Simulation summary

At the vdW-DF3-opt1 level, ZrCoBC (100) (space group P4/nmm) (10.1-Å-thick slab) shows a calculated energy band gap of 0.00 eV. According to r2SCAN+SOC, a neutral Zn-on-Cu antisite in HfCuZn (space group P-6m2) (36-atom cell, from the pure elements) (remark: doubtful: it includes the strain energy of another functional's geometry) has an E_form of -0.20 eV. At the GGA-PBEsol level, TaAu5 (100) (space group C2/m) (11.9-Å-thick slab) shows a calculated energy band gap of 0.00 eV. According to r2SCAN meta-GGA, La4Y2C3Se3 (space group C2/m) has a cell volume per atom of 23.3 Å³/atom. At the HISS level, Na2CaZn2O4 (space group C2/m) shows a calculated width of the largest electronic gap close to E_F of 4.221 eV and a calculated occupied-unoccupied gap of 4.221 eV. At the GGA-PBEsol level, Ir2Ni3 (space group R-3m) (remark: without LO-TO splitting) shows a maximum zone-center phonon frequency (no LO-TO splitting) of 279 cm-1. At the GGA-PBEsol level, neutral antisite tellurium on the cadmium sublattice in CdZn2STe2 (space group C222) (24 atoms per supercell) shows a density of states within about 0.4 eV of the Fermi energy of 0.110 states/eV per atom. According to MS0, Mg6Zn2S3O2SeTe2 (space group Pmm2) (remark: doubtful: it includes the strain energy of another functional's geometry) has an enthalpy of formation of -1.26 eV/atom. According to rev-vdW-DF2, Se substituting for Sb in SrCdSbBr (space group R-3m) (1 in 8) has a ΔE_sub of -0.52 eV. At the BEEF-vdW level, ordered ZnS0.25Se0.75 (010) (space group Cm) (5.9-Å-thick slab) shows an ionization potential (IP) of 6.04 eV. At the GGA-PBEsol level, LaIrIn4 (001) (space group Pmma) (7.4-Å-thick slab) shows a γ_surf of 1.00 J m⁻². At the GGA-PBEsol level, Pu2Pt2In (100) (space group P4/mbm) (7.6-Å-thick slab) (remark: not the ground state) shows an average nearest-neighbor distance of 2.821 angstrom, a z_max − z_min of the slab's atomic positions of 6.198 angstrom and a shortest interatomic distance of 2.788 angstrom. According to r2SCAN meta-GGA, nitrogen-site sulfur (next to 1 Cr, 1 Ti and 4 W) in TiWCr2N2 (space group P4mm) (1 in every 8 substituted) has a density of states within about 0.4 eV of the Fermi energy of 0.466 states/eV per atom. At the r2SCAN meta-GGA level, a (11-20) film of PtNiO2 (about 7 Å thick (on the ordered crystal's own axes), with Co for the outermost Ni) (remark: doubtful) shows a WF of 4.64 eV. At the HSE06 hybrid DFT level, ordered Mg0.5Zn0.5Pd (space group P4/mmm) shows a cell volume per atom of 14.9 Å³/atom. According to r2SCAN+rVV10, ordered Hg0.5Zn0.5Se (space group Cm) has an effective mass of electrons of 0.04 m0.